{"formula": "H-covered Si(001)-2×1, strained by +1.5% in its plane", "case": "reaction SiCl2(g) + H* → SiHCl2* (insertion in a surface bond) at a surface Si atom, 2.44 nm² cell", "xc": "r2SCAN+rVV10", "remark": "not checked against measurements", "Ea from the adsorbed state [eV]": 0.59, "TS energy vs. separated reactants [eV]": -0.08, "activation energy of the reverse reaction [eV]": 1.96, "energetic span δE, max(Ej − Ei) with state j after state i [eV]": 0.59}
{"formula": "α-quartz SiO2(0001) with 9.7 geminal silanols per nm²", "case": "etch step (*O)2SiF(OH) + HF(g) → (*O)2SiF2 + H2O(g) (HF replacing OH), 1.44 nm² cell", "xc": "r2SCAN+rVV10", "remark": "this method missed its lab check on barriers", "Ea (from the adsorbed state) [eV]": 1.02, "ETS (relative to separated reactants) [eV]": 0.46, "activation energy of the reverse reaction starting from the adsorbed products [eV]": 0.68}